First-principles data

A neutral Li-site vacancy (V_{Li}) in a sheet of lithium hydroxide (24-atom cell) was studied in revPBE, where its total spin magnetic moment of the cell equals 1 μB and its maximum local spin moment equals 0.083 μB. Within PBE, neutral interstitial Cu (Cu_{i}) in SnAlCuO4 (space group Imma) (28-atom cell) is found to have a total spin magnetic moment of the cell of 0.975 μB and a maximum local spin moment of 0.339 μB. An Al dopant on a Ni site (Al_{Ni}) in NiCoC2O6 (space group R-3) (1 in 4) was studied in PBE (remark: doubtful), where its total spin magnetic moment of the cell equals 5 μB. Within WC, neutral interstitial N (N_{i}) in w-boron nitride (36-atom cell) is found to have a total spin magnetic moment of the cell of 1 μB and a maximum local spin moment of 0.223 μB. Neutral interstitial Sn (Sn_{i}) in SnTiSe4 (space group P3m1) (24-atom cell) was studied in r2SCAN+rVV10 (remark: doubtful), where its total spin magnetic moment of the cell equals 0.336 μB and its maximum local spin moment equals 0.268 μB. A Si dopant on a P site (Si_{P}) in hexagonal sodium phosphide (1 in 6) was studied in r2SCAN, where its total spin magnetic moment of the cell equals 1 μB and its maximum local spin moment equals 0.181 μB. Within r2SCAN, a neutral Al vacancy (site 1 of 2) in Al2TaVO8 (space group Cm) (36-atom cell) is found to have a total spin magnetic moment of the cell of 1 μB and a maximum local spin moment of 0.616 μB. Within HSE06, an O dopant on a N site (O_{N}) (site 6 of 8) in GeSi5N8 (space group Pm) (1 in 24) (remark: doubtful) is found to have a total spin magnetic moment of the cell of 0.000 μB and a maximum local spin moment of 0.000 μB. A neutral Si vacancy in SiO2 (space group Fddd) (36-atom cell) was studied in PBE, where its total spin magnetic moment of the cell equals 4 μB and its maximum local spin moment equals 0.583 μB. Ta substituting for Cr in BaSrCr2O6 (space group Fm-3m) (1 in 8) was studied in PBEsol, where its total spin magnetic moment of the cell equals 1.112 μB and its maximum local spin moment equals 1.858 μB. Within PBE+D4, a neutral Al vacancy (site 1 of 3) in Ga3Al3PSb5 (space group P3m1) (36-atom cell) (remark: doubtful) is found to have a total spin magnetic moment of the cell of 0.274 μB and a maximum local spin moment of 0.049 μB. Within mBJ, a neutral Nb interstitial in Y2TaNbO8 (space group C2) (24-atom cell) is found to have a total spin magnetic moment of the cell of 1 μB and a maximum local spin moment of 0.366 μB. Within WC, a N dopant on an O site (N_{O}) (site 4 of 4) in HZO (space group P21/m) (12.5% N) is found to have a total spin magnetic moment of the cell of 1 μB and a maximum local spin moment of 0.221 μB. Within r2SCAN, neutral interstitial Sr (Sr_{i}) in B1 strontium oxide (32-atom cell) (remark: doubtful) is found to have a total spin magnetic moment of the cell of 0.432 μB and a maximum local spin moment of 0.024 μB. Within PBE, a Sn dopant on a Bi site (Sn_{Bi}) in rhombohedral bismuth ferrite (1 in 6) (remark: doubtful) is found to have a total spin magnetic moment of the cell of 0.016 μB and a maximum local spin moment of 3.514 μB. Within LDA, a neutral In interstitial in InGa2Al3N6 (space group P3m1) (36-atom cell) (remark: doubtful) is found to have a total spin magnetic moment of the cell of 0.500 μB and a maximum local spin moment of 0.104 μB. Within LDA+U, a Mn dopant on a Li site (Mn_{Li}) in Nb2LiNaO6 (space group R3) (1 in 4) (remark: doubtful: the moment doesn't fit the electron count, so bands are partly filled on this k-mesh) is found to have a total spin magnetic moment of the cell of 5.168 μB and a maximum local spin moment of 4.618 μB. Neutral H in an interstitial position (H_{i}) in SiGe (space group P21) (32-atom cell) was studied in PBEsol (remark: doubtful), where its total spin magnetic moment of the cell equals 0.002 μB and its maximum local spin moment equals 0.000 μB. Within r2SCAN, a neutral Al-site vacancy (V_{Al}) in InAlZnSe4 (space group I-4) (35-atom cell) is found to have a total spin magnetic moment of the cell of 3 μB and a maximum local spin moment of 0.342 μB. Within PBE, a Si dopant on a Ga site (Si_{Ga}) in a sheet of GaInSe2 (1 in 9) (remark: doubtful) is found to have a total spin magnetic moment of the cell of 0.174 μB and a maximum local spin moment of 0.022 μB. Within PBE, a neutral K vacancy in K2TaNbO6 (space group Fm-3m) (40-atom cell) (remark: doubtful) is found to have a total spin magnetic moment of the cell of 0.006 μB and a maximum local spin moment of 0.000 μB. Within r2SCAN, Sn substituting for Sb (site 2 of 2) in a sheet of BiSb3O4Br4 (1 in 6) is found to have a total spin magnetic moment of the cell of 1 μB and a maximum local spin moment of 0.165 μB. A neutral Cd-on-Te antisite (Cd_{Te}) in CdPbTe2 (space group R-3m) (28-atom cell) was studied in WC, where its total spin magnetic moment of the cell equals 0.004 μB and its maximum local spin moment equals 0.000 μB. A neutral N vacancy (site 8 of 8) in GeSi2N4 (space group Pm) (28-atom cell) was studied in PBE (remark: doubtful), where its total spin magnetic moment of the cell equals 0.499 μB and its maximum local spin moment equals 0.111 μB. Within PBE+D3, a neutral As-site vacancy (V_{As}) in Al3PAs2 (space group Imm2) (30-atom cell) is found to have a total spin magnetic moment of the cell of 0.998 μB and a maximum local spin moment of 0.052 μB. Within r2SCAN, a vanadium dopant on a Zr site (site 2 of 2) in Zr3HfO8 (space group Pmm2) (1 in 6) is found to have a total spin magnetic moment of the cell of 1 μB and a maximum local spin moment of 0.971 μB. A neutral Hf-site vacancy (V_{Hf}) (site 2 of 2) in ZrHf3O8 (space group P2/m) (24-atom cell) was studied in r2SCAN, where its total spin magnetic moment of the cell equals 4 μB and its maximum local spin moment equals 0.648 μB. Within LDA, a Se dopant on an I site (Se_{I}) in NiBrI (space group R3m) (1 in 8) (remark: doubtful: the moment doesn't fit the electron count, so bands are partly filled on this k-mesh) is found to have a total spin magnetic moment of the cell of 0.778 μB and a maximum local spin moment of 1.161 μB. A neutral As vacancy in NaMnAs (space group P4/nmm) (24-atom cell) was studied in PBE (remark: doubtful), where its total spin magnetic moment of the cell equals 0.009 μB and its maximum local spin moment equals 3.559 μB. A Zn dopant on a Cr site (Zn_{Cr}) in chromium(III) fluoride (space group R-3c) (1 in 8) was studied in r2SCAN, where its total spin magnetic moment of the cell equals 20 μB and its maximum local spin moment equals 2.855 μB. Within LDA, a neutral H-site vacancy (V_{H}) (site 1 of 3) in triarsenic acid (space group P-1) (36-atom cell) is found to have a total spin magnetic moment of the cell of 1 μB and a maximum local spin moment of 0.661 μB. A Se dopant on a Sb site (Se_{Sb}) in hexagonal rubidium antimonide (space group P63/mmc) (1 in 6) was studied in AM05 (remark: doubtful), where its total spin magnetic moment of the cell equals 0.500 μB and its maximum local spin moment equals 0.030 μB.